## gas-phase silylation reaction IrCl₃ + SiH₄ → Ir(SiH₃)Cl₂ + HCl
PW6B95-D3(BJ)//ωB97X-D3(BJ) results
remark: not checked against measurements; strong spin-orbit coupling is left out
relative enthalpy of the triplet transition state for step 1 of 2 at 298 K (separated reactants = 0): -89.7 kJ mol⁻¹

## free-standing wurtzite (P6_3mc) AlN(0001) slab with 6 cation layers, 2×2 in-plane supercell, A = 33 Å², 3 OH⁻ added to the positive termination and an equal number of H⁺ to the negative one
one-shot HSE06 on r2SCAN+rVV10 orbitals and geometries results
remark: not checked against measurements; sensitive to the arrangement of H; the k-mesh can miss a band edge
χ (bulk CBM, P⁺ surface): 0.83 eV
E_vac − E_CBM(bulk) at the negative polar face: -0.78 eV

## reaction Ru(CH2C(CH)CH2)(CO)3* → Ru(CO)3* + CH2C(CH)CH2* on Ru/Si-terminated CsCl-type RuSi(110)
r2SCAN+rVV10//rev-vdW-DF2 results
remark: the same calculation in rev-vdW-DF2 missed its lab check
barrier height from the adsorbed reactant to the transition state: 0.83 eV

## gas-phase reaction SiEtCl3 → SiHCl3 + C2H4
transition-state theory on PBE0-D3(BJ) results
remark: not checked against measurements
log10 k_uni (s⁻¹) in the high-pressure limit at 200 °C: -25.5
log10 k_uni (s⁻¹) in the high-pressure limit at 300 °C: -18.8
log10 k_uni (s⁻¹) in the high-pressure limit at 400 °C: -14.1

## gas-phase dissociative ionization e⁻ + AlCl2(dmae) → AlCl(dmae)⁺ + Cl + 2 e⁻, dmae: 2-dimethylaminoethoxo
PBE0-D3(BJ)//ωB97X-D3(BJ) results
remark: not checked against measurements
thermodynamic threshold (T = 0 K): 10.94 eV

## diamond cubic Si (Fd-3m), Sb on Si's site next to Te on Si's site, charge +1, atom: Te with 6 Si at 2.54 to 3.20 Å and 1 Sb at 3.27 Å, part of the defect
r2SCAN ΔSCF results
remark: such values missed their lab check, which had only other elements; one k-point can split like atoms by about 0.3 eV
Te 3d BE shift referenced to the tellurium-on-silicon defect with charge +2: -1.34 eV
initial-state contribution to the Te 3d core-level shift relative to substitutional Te on the Si site in charge state +2: -1.27 eV
final-state contribution to the Te 3d core-level shift relative to Te on the Si site in charge state +2: -0.07 eV

## SO₄²⁻ binding to [Ce(H₂O)₈]³⁺ in water to give [Ce(SO₄)(H₂O)₇]⁺ with release of H₂O, ligand, in any protonation state: sulfate
ωB97M-V/SMD//B3LYP-D4 with 12 explicit outer waters results
remark: this method missed its lab check; the method's mean absolute error on like measurements is 1.8 log units
log10 of the association constant at 25 °C: 5.1
standard reaction Gibbs energy at 25 °C: -29.0 kJ mol⁻¹

## H₂ adsorbed on the Mo(110) surface with 2.3 preadsorbed Cp ligands per nm², A = 1.75 nm²
optB88-vdW//rev-vdW-DF2 results
remark: the same calculation in rev-vdW-DF2 missed its lab check on clean surfaces; an adsorbed state may be short-lived
adsorption energy ΔE_ads (exothermic negative): -0.43 eV

## transition-state structure for F diffusing into NiSi₂(111) (Si termination), 2.0 fluorine atoms nm⁻², on the path linking the energetically preferred surface and subsurface (to 2.58 Å depth) positions
rev-vdW-DF2 results
remark: a whole plane shifted sideways, so it may depend on the slab's size
vibrational wavenumber of F in the frozen host (lower of two modes normal to the path): 308 1/cm
higher frequency of the two F modes orthogonal to the reaction coordinate in a rigid host: 379 1/cm

## gas-phase EI fragmentation TeF₂ + e⁻ → [TeF]⁺ + F + 2e⁻
r2SCAN-D4//ωB97X-D3(BJ) results
remark: not checked against measurements
thermodynamic threshold (T = 0 K): 12.76 eV

## α-cristobalite SiO2(101) with 4.9 single silanols per nm², N atom (in a molecule with no bond to the surface; bonded to 2 C; accepting an H bond from O) of intact adsorbed imidazole, coverage 0.61 per nm²
r2SCAN on r2SCAN+rVV10 geometries results
atoms-in-molecules (AIM) charge on N in the ground state: -1.31 e
Bader charge of N with the core hole (hole charge included): -1.15 e
Bader electron gain ΔN of the adsorbate in response to core ionization (overestimates the transferred charge): 0.11

## clean W(110) surface, reaction [C2H5S]* + Mo(CO)6 → [C2H5S]Mo(CO)5* + CO at a full inhibitor layer of ethanethiol (bound by EtSH → C2H5S* + ½ H2; 6.1 per nm²), less one molecule per cell,, supercell area of 1.48 nm²
r2SCAN+rVV10 results
remark: not checked against measurements; other bonds change too
reaction energy from the separated reactants to the adsorbed products: -0.19 eV
ΔEr for non-interacting reactants going to non-interacting products: -0.17 eV